Computed values

Compound & Space group & Functional & Result & experimental value \\
\hline
TaAg3Po4 & P-43m & r2SCAN+rVV10 & density 8.29 g/cm³; energy above competing phases 59 meV/atom; cohesive energy 3.44 eV/atom & - \\
GaAl(BO3)2 & R-3 & r2SCAN meta-GGA & density 4.32 g/cm³; energy above competing phases -1 meV/atom; cohesive energy 6.24 eV/atom & - \\
Zr$_4$Se$_5$ & I4/m, #87 & r2SCAN meta-GGA & density 6.50 g/cm³; energy above competing phases 127 meV/atom; cohesive energy 5.38 eV/atom; states at Fermi level 0.53 per eV per atom & - \\
Na$_2$ZnNiO$_4$ & P2/c, #13 & r2SCAN+U & density 4.84 g/cm³; energy above competing phases -5 meV/atom & - \\
SnS & P63mc & r2SCAN+rVV10 & density 4.58 g/cm³; energy above competing phases 116 meV/atom; cohesive energy 3.68 eV/atom & SnS (Pnma): cohesive energy 682 kJ/mol (heats of formation); SnS (orthorhombic, Pnma): density 5.08 g/cm³ \\
LiZn$_3$InS$_5$ & P1, #1 & r2SCAN+rVV10 & density 3.88 g/cm³; energy above competing phases 20 meV/atom; cohesive energy 3.48 eV/atom & - \\
SrCa$_2$CdS$_4$ & Cmmm, #65 & r2SCAN meta-GGA & density 3.62 g/cm³; energy above competing phases 49 meV/atom; cohesive energy 4.36 eV/atom & - \\
PrHfO$_3$F & Fd-3m, #227 & r2SCAN meta-GGA & density 8.36 g/cm³; energy above competing phases 192 meV/atom & - \\